Computed values

| formula | symmetry | theory | V/N [A^3/atom] |
|---|---|---|---|
| ordered ZrI<sub>1.5</sub>Cl<sub>1.5</sub> | P-62m | r2SCAN+rVV10 | 34.9 |
| CrMnRu | Imma | DFT-r2SCAN | 12.2 |
| Nb3NiAl3Si2 | P-62m | DFT-r2SCAN | 14.6 |
| Nb<sub>4</sub>C<sub>3</sub>As | P6<sub>3</sub>/mmc | DFT-r2SCAN | 12.7 |
| Ca<sub>2</sub>Co<sub>2</sub>Ga<sub>3</sub> | C2/m | DFT-r2SCAN | 18.4 |
| Ni<sub>3</sub>Sb<sub>2</sub> | Ibam | DFT-r2SCAN | 15.7 |
| HfZrCu<sub>2</sub>Ga<sub>2</sub> | P-6m2 | DFT-r2SCAN | 16.3 |
| Ce2CS | R-3m | DFT-r2SCAN | 21.3 |
| Ba<sub>2</sub>RhAuGa | P4/nmm | DFT-r2SCAN | 31.3 |
| CaPu2F7 | R-3m | r2SCAN+U | 16.2 |
| Zn<sub>2</sub>CoBr<sub>6</sub> | Ibam | r2SCAN+U+rVV10 | 30.2 |
| La<sub>2</sub>(SeO<sub>4</sub>)<sub>3</sub> | C2/c | DFT-r2SCAN | 16.2 |
| AuGaTe<sub>2</sub> | Pna2<sub>1</sub> | r2SCAN+rVV10 | 29.5 |
| Na<sub>2</sub>SrAg<sub>2</sub>Sb<sub>2</sub> | R-3m | r2SCAN+rVV10 | 26.1 |
| Cs<sub>5</sub>RbZnFeO<sub>5</sub> | Cm | r2SCAN+U | 25.3 |
| Y<sub>6</sub>AgGa<sub>2</sub> | Immm | DFT-r2SCAN | 27.1 |